DFT results

## cleavage of the Si–O bond in Si(CH3)(OH)2-OSi(OH)3, a molecular model of low-k organosilicate glass, by aqueous HF + H3O⁺, with 3 extra waters treated explicitly, 1 mol L⁻¹ preassembled etchant, via an associative path other than the lowest path identified
LC-ωPBE-D3(BJ)/SMD//B3LYP-D4 results
remark: this method missed its lab check
Gibbs free energy barrier at 25 °C (largest rise from the reactants or any preceding minimum): 68.6 kJ/mol

## aqueous-phase Ge–H bond breaking by the HF2⁻ ion in Ge(GeH3)F2-H (a molecular model of germanium), plus 3 explicit H2O, etchant conc. 1 M, proceeding associatively on a path other than the lowest found
PBE0-D3(BJ)/SMD//B3LYP-D4 results
remark: this method missed its lab check; rough, as a constrained structure stands in for a saddle; ωB97M-V's barriers for Ge and SiGe are far above those from measured etch rates
Gibbs free energy barrier at 25 °C (largest rise from the reactants or any preceding minimum): 117.9 kJ/mol

## aqueous cleavage of the Si-O bond of C6H18O3Si3 (SMILES C[Si]1(C)O[Si](C)(C)[O:2][Si:1](C)(C)O1, between its mapped atoms) by OH⁻, 3 added explicit waters, c(etchant) = 1 mol/L, along the associative path
ωB97M-V/SMD//B3LYP-D4 results
remark: this method missed its lab check
Gibbs free energy barrier at 25 °C (largest rise from the reactants or any preceding minimum): 64.8 kJ/mol
log10 of the per-bond transition state theory rate in s⁻¹ at 25 °C in 1 M etchant: 1.4
Eyring log(k_2/M⁻¹ s⁻¹) per bond at 25 °C and infinite dilution: 1.4

## aqueous-phase Ge–H bond breaking by the OH⁻ ion in GeH(GeH3)(OH)-H (a molecular model of germanium), plus 3 explicit H2O, etchant conc. 1 M, proceeding associatively on a path other than the lowest found
ωB97M-V/C-PCM//B3LYP-D4 results
remark: this method missed its lab check; ωB97M-V's barriers for Ge and SiGe are far above those from measured etch rates
Gibbs free energy barrier at 25 °C (largest rise from the reactants or any preceding minimum): 104.5 kJ/mol

## aqueous Ge-Si scission with OH⁻ as the etching species (Ge(SiH3)(OH)2-SiH3 cluster for SiGe), 3 added explicit waters, c(etchant) = 1 mol/L, along the associative path
LC-ωPBE-D3(BJ)/SMD//B3LYP-D4 results
remark: this method missed its lab check; ωB97M-V's barriers for Ge and SiGe are far above those from measured etch rates
Gibbs free energy barrier at 25 °C (largest rise from the reactants or any preceding minimum): 89.6 kJ/mol
log10 of the per-bond transition state theory rate in s⁻¹ at 25 °C in 1 M etchant: -2.9

## aqueous cleavage of the Si-O bond of SiF3-OSi(OH)3 (a cluster model of SiO2) by water (helped by NH4⁺), plus 3 explicit H2O, etchant conc. 1 M, proceeding associatively on a path other than the lowest found
ωB97M-V/C-PCM//B3LYP-D4 results
remark: this method missed its lab check
Gibbs free energy barrier at 25 °C (largest rise from the reactants or any preceding minimum): 47.5 kJ/mol

## the aqueous cleavage of the Si-Si bond of SiHF2-SiH3 (a cluster model of silicon) by OH⁻, 3 further explicit waters, etchant at 1 mol/L, associative path
r2SCAN-D4/SMD//B3LYP-D4 results
remark: this method missed its lab check
Gibbs free energy barrier at 25 °C (largest rise from the reactants or any preceding minimum): 42.5 kJ/mol
log10 of the per-bond transition state theory rate in s⁻¹ at 25 °C in 1 M etchant: 5.3

## aqueous cleavage of the Sn-O bond of Sn(OH)3-OGa(OH)2(H2O) (a cluster model of an oxide of In, Ga, Zn or Sn, such as IGZO or ITO) by H2O2 (keeping its O-O bond), microsolvated by 3 extra waters, 1 mol/L etchant, metal binds the entering ligand first
PBE0-D3(BJ)/SMD//B3LYP-D4 results
remark: this method missed its lab check; the metal has fewer neighbors than in many solids, so may react far more easily than its film; the metal may hold too few waters; ωB97M-V's barriers on metals are below measured ones; forms with a further bridge, which can be much lower, were left out
Gibbs free energy barrier at 25 °C (largest rise from the reactants or any preceding minimum): 46.4 kJ/mol
log10 of the per-bond transition state theory rate in s⁻¹ at 25 °C in 1 M etchant: 4.7

## cleavage of the Ti–O bond by aqueous F⁻ in the Ti(OH)2F-OTi(OH)3 cluster model of TiO2, microsolvated by 3 extra waters, 1 mol/L etchant, metal binds the entering ligand first
ωB97M-V/C-PCM//B3LYP-D4 results
remark: this method missed its lab check; the metal has fewer neighbors than in many solids, so may react far more easily than its film; the metal may hold too few waters; ωB97M-V's barriers on metals are below measured ones; forms with a further bridge, which can be much lower, were left out
Gibbs free energy barrier at 25 °C (largest rise from the reactants or any preceding minimum): 47.8 kJ/mol
log10 of the per-bond transition state theory rate in s⁻¹ at 25 °C in 1 M etchant: 4.4

## aqueous cleavage of the B-O bond of [B(OH)F2-OSiH3]⁻ (a cluster model of borosilicate glass) by HF, 3 additional explicit water molecules, 1 M etchant, dissociative pathway
DLPNO-CCSD(T)/CBS//B3LYP-D4 plus ωB97M-V/SMD solvation results
remark: this method missed its lab check; rough, as its top isn't a saddle
Gibbs free energy barrier at 25 °C (largest rise from the reactants or any preceding minimum): 75.2 kJ/mol
log10 of the per-bond transition state theory rate in s⁻¹ at 25 °C in 1 M etchant: -0.4

## aqueous cleavage of the Si-O bond of SiF2-O in the ring SiF2O(SiH2O)3 (a cluster model of SiO2) by water, extra explicit H2O: 3, medium: pure water, path: associative, not the lowest found
ωB97M-V/SMD//B3LYP-D4 results
remark: this method missed its lab check
Gibbs free energy barrier at 25 °C (largest rise from the reactants or any preceding minimum): 46.6 kJ/mol

## Ge–O bond cleavage in Ge(OH)3-OSi(OH)3 (a cluster model of SiGe oxide) by aqueous HF2⁻, plus 3 explicit H2O, etchant conc. 1 M, proceeding associatively on a path other than the lowest found
LC-ωPBE-D3(BJ)/SMD//B3LYP-D4 results
remark: this method missed its lab check; the vibrations don't confirm a saddle
Gibbs free energy barrier at 25 °C (largest rise from the reactants or any preceding minimum): 35.6 kJ/mol

## F⁻-induced Si–N bond scission in Si(NH2)3-NHSiF3 (a cluster representing silicon nitride) in water, 3 added explicit waters, c(etchant) = 1 mol/L, along the associative path
r2SCAN-D4/SMD//B3LYP-D4 results
remark: this method missed its lab check; ωB97M-V's Si-N barriers are far below those from measured etch rates
Gibbs free energy barrier at 25 °C (largest rise from the reactants or any preceding minimum): 70.6 kJ/mol
log10 of the per-bond transition state theory rate in s⁻¹ at 25 °C in 1 M etchant: 0.4

## the aqueous oxidation of the Si-H bond of SiH2F-H by peracetic acid, 3 further explicit waters, etchant at 1 mol/L, multistep oxidation
r2SCAN-D4/SMD//B3LYP-D4 results
remark: this method missed its lab check
Gibbs free energy barrier at 25 °C (largest rise from the reactants or any preceding minimum): 40.6 kJ/mol
log10 of the per-bond transition state theory rate in s⁻¹ at 25 °C in 1 M etchant: 5.7

## aqueous-phase rupture of the Si–O linkage by H2O in tin silicate modeled as the cluster Si(OH)3-OSn(OH)3, extra explicit H2O: 3, medium: pure water, mechanism: associative
LC-ωPBE-D3(BJ)/SMD//B3LYP-D4 results
remark: this method missed its lab check; the metal has fewer neighbors than in many solids, so may react far more easily than its film; the metal may hold too few waters; forms with a further bridge, which can be much lower, were left out
Gibbs free energy barrier at 25 °C (largest rise from the reactants or any preceding minimum): 62.7 kJ/mol
log10 k (Eyring, per bond, k in s⁻¹, 25 °C, pure water): 1.8

## the aqueous cleavage of the Si-N bond of Si(NHSiH3)2(NH2)-NH2 (a cluster model of silicon nitride) by water, 3 further explicit waters, in pure water, associative path
PBE0-D3(BJ)/SMD//B3LYP-D4 results
remark: this method missed its lab check; ωB97M-V's Si-N barriers are far below those from measured etch rates
Gibbs free energy barrier at 25 °C (largest rise from the reactants or any preceding minimum): 74.7 kJ/mol
log10 k (Eyring, per bond, k in s⁻¹, 25 °C, pure water): -0.3